aqueous [In(NCS)(H2O)5]²⁺, octahedral, singlet, ligand bound by 1 N; ligand, in any protonation state: thiocyanate; ωB97M-V/SMD//B3LYP-D4 with no outer waters; WBI between In and the ligand's donor N 0.51; minimum In–water Wiberg bond order 0.30; maximum indium–water bond order (Wiberg) 0.31